{"compound": "cubic ZnRh₂Fe", "space_group": "Fm-3m", "system": "(111) slab", "method": "r2SCAN meta-GGA", "surface energy [J/m2]": 2.5}
{"compound": "calcium ferrite-type strontium indate", "system": "neutral Va(O), O-rich", "method": "r2SCAN meta-GGA", "formation energy E_f [eV]": 4.7}
{"compound": "trigonal Cu₄₃Pt₅K₂", "space_group": "P3", "method": "r2SCAN meta-GGA", "E_form [eV/atom]": 0.0}
{"compound": "tetragonal hafnium germanate", "space_group": "I4₁/amd", "method": "r2SCAN meta-GGA", "static dielectric constant κ": 14}
{"compound": "K6Nb5V5O28", "space_group": "P31m", "method": "r2SCAN meta-GGA", "net magnetic moment μ [μB/atom]": 0.0}
{"compound": "triclinic Nb₃Sc₆C₈", "space_group": "P-1", "method": "r2SCAN meta-GGA", "E_form [eV/atom]": -0.7}
{"compound": "monoclinic Rh₃LiO₆", "space_group": "C2/m", "method": "r2SCAN meta-GGA", "remark": "the magnetic order is undecided", "maximum magnetic moment on an individual atom [μ_B]": 0.19, "magnetization [T]": 0.09, "absolute value of the spin polarization at E_F [%]": 38, "ferromagnetic stabilization energy relative to the lowest competing magnetic order [meV per magnetic atom]": 1}
{"compound": "Ca4SnS5", "space_group": "C2/m", "method": "r2SCAN meta-GGA", "bulk modulus B [GPa]": 61}
{"compound": "hexagonal Pb₂Pt₂Te", "space_group": "P6₃mc", "method": "r2SCAN meta-GGA", "V/N [Å³ per atom]": 24}
{"compound": "CuAsSe", "space_group": "Pbcn", "method": "r2SCAN meta-GGA", "minimum swap energy ΔE_swap over pairs of unlike atoms [eV]": 1.22}
{"compound": "rhombohedral Cu₃Co₄Ti₄Mg₃Sb₇", "space_group": "R3", "method": "r2SCAN meta-GGA", "E_form [eV/atom]": -0.4}
{"compound": "monoclinic Fe₆Mn₂GeAs₇", "space_group": "Pm", "method": "r2SCAN meta-GGA", "E_form [eV/atom]": -0.1}
{"compound": "hexagonal radium oxide", "space_group": "P6₃/mmc", "method": "r2SCAN meta-GGA", "net magnetic moment μ [μB/atom]": 0.0}
{"compound": "monoclinic AlMgYGeO₆", "space_group": "C2/c", "method": "r2SCAN meta-GGA", "V/N [Å³ per atom]": 11}
{"compound": "monoclinic Zn₂₄Ir₂₄B", "space_group": "Pm", "system": "slab: large", "method": "RPBE", "remark": "−0.71 eV on another face", "OH adsorption energy (RPBE) [eV]": 0.18}
{"compound": "Ba2PdI2", "space_group": "P-3m1", "method": "r2SCAN+rVV10", "shear modulus of elasticity [GPa]": 7, "modulus of elasticity [GPa]": 18}